Sn$_2$Te (space group #11) by rVV10 => K$_0$ 29 GPa
GaCd$_2$AgS$_4$ (space group #121) by PET-OMAD-S (machine-learned potential) => K$_0$ 63 GPa
InCoIrSc (space group #216) by PET-OMat-S (machine-learned potential) => K$_0$ 153 GPa
Sn$_3$Ge$_3$Si (space group #8) by PBEsol => K$_0$ 56 GPa
Cu$_2$NiCo$_4$ (space group #12) by PET-OMat-S (machine-learned potential) => K$_0$ 176 GPa
AuVZr$_2$N (space group #123) by HSE06 => K$_0$ 188 GPa
InCu3O2 (space group Cmce) by r2SCAN => K$_0$ 59 GPa
IrCoCu2Al6 (space group P3m1) by SevenNet-l3i5 (machine-learned potential) => K$_0$ 126 GPa
nickel disilicide (space group #225) by r2SCAN => K$_0$ 160 GPa
CdZn3STe3 (space group Amm2) by Stillinger-Weber (force field) => K$_0$ 59 GPa
NiPt$_3$Fe$_4$ (space group #123) by r2SCAN => K$_0$ 208 GPa
AlPd$_3$ (space group #127) by EAM (force field) (remark: doubtful) => K$_0$ 153 GPa
Ca$_3$SrS$_2$Cl$_4$ (space group #6) by HSE06+D3(BJ) => K$_0$ 29 GPa
Ti4GaAlN2 (space group P-6m2) by PET-OMAD-S (machine-learned potential) => K$_0$ 147 GPa
Sn$_2$W$_2$Te$_5$S$_3$ (space group #1) by rVV10 => K$_0$ 27 GPa
Ni$_2$Ru$_2$W (space group #42) by r2SCAN => K$_0$ 279 GPa
PdMg$_{11}$Ca (space group #12) by PBEsol => K$_0$ 41 GPa
YGe$_2$TaO$_8$ (space group #119) by PBEsol => K$_0$ 200 GPa
WFe$_3$B$_4$ (space group #7) by MACE-MPA-0 (machine-learned potential) => K$_0$ 225 GPa
AuCuNi$_8$ (space group #12) by r2SCAN => K$_0$ 199 GPa
AlPd$_2$ScSr (space group #119) by PBEsol => K$_0$ 78 GPa
Ru$_2$Co$_3$Ir$_4$ (space group #44) by PET-OMat-S (machine-learned potential) => K$_0$ 226 GPa
Na$_3$BaCa$_2$Sb$_2$Bi (space group #38) by PET-OMAD-S+D3(BJ) (machine-learned potential) => K$_0$ 34 GPa
Ag4CuNiAl2Te8 (space group C2) by PET-OMat-S (machine-learned potential) => K$_0$ 45 GPa
InAgRbCl$_6$ (space group #5) by PET-OMat-S (machine-learned potential) => K$_0$ 13 GPa
Se (space group Pm-3m) by r2SCAN => K$_0$ 78 GPa; vs lab value: Se (hexagonal, P3121): bulk modulus 9.1 GPa (298 K)
PbBiRu (space group #43) by PBEsol => K$_0$ 84 GPa
Zn$_2$NiY$_3$ (space group #10) by r2SCAN => K$_0$ 72 GPa
WCo2Pt (space group I-4m2) by PBEsol => K$_0$ 298 GPa
GaRh$_5$Y$_6$ (space group #71) by MACE-MPA-0 (machine-learned potential) => K$_0$ 95 GPa
MgZnPt6 (space group Fm-3m) by PBEsol => K$_0$ 229 GPa
Fe2CoPtNi2 (space group P4mm) by PBEsol => K$_0$ 226 GPa